First-principles data

According to LDA, Fe2CoNi4W in #123 ((2,2) superlattice) has a density of states within about 0.4 eV of the Fermi energy of 1.010 states/eV per atom, a spin polarisation in the vicinity of the Fermi level of -27.09 % and a maximum site-projected spin moment of 2.522 Bohr magnetons.

According to LDA, hexagonal Ti3Sn has a density of states within about 0.4 eV of the Fermi energy of 1.277 states/eV per atom.

At the PBEsol level, TiZnMg2 in #123 shows a density of states within about 0.4 eV of the Fermi energy of 0.833 states/eV per atom.

According to r2SCAN-L, TiNi2Si2 in #139 has a density of states within about 0.4 eV of the Fermi energy of 0.691 states/eV per atom.

At the rSCAN level, NbMoSe4 in R3m (1 + 1 superlattice) shows a density of states within about 0.4 eV of the Fermi energy of 0.390 states/eV per atom.

At the mBEEF level, TlInSn2Bi2 in #6 ((2,2) superlattice) shows a density of states within about 0.4 eV of the Fermi energy of 0.504 states/eV per atom.

At the r2SCAN level, TiS in #187 shows a density of states within about 0.4 eV of the Fermi energy of 0.274 states/eV per atom.

At the MS-PBEl level, CoPdPt6Si2Ge2 in #6 ((1,1) superlattice) shows a density of states within about 0.4 eV of the Fermi energy of 0.316 states/eV per atom.